DFT results

Task: estimate the HSE06 result for an In dangling bond (backed by two P and one O) with Si in place of the In near the interface of Al2O3 on In-terminated InP(001) (0.4 Å into the InP from interface 1, the upper cation-terminated (001) face of InP against Al2O3) (remark: one site in one model; one charge is only metastable; a nearby site is lower; a lower state of another sort isn't counted; this method missed its lab check).
Answer: transition level above valence band of InP (0/-1) 2.92 eV

Q: What does TASK give for V_P near the HfO2/InP(001) interface with In termination (4.9 Å into the InP from interface 2, the lower cation-terminated (001) face of InP against HfO2, at a site bonded to 4 In) (remark: one site in one model; the same calculation in HSE06 missed its lab check)?
A: The transition level above valence band of InP (+1/-1) is 0.68 eV and the transition level above valence band of InP (-1/-2) is 1.70 eV.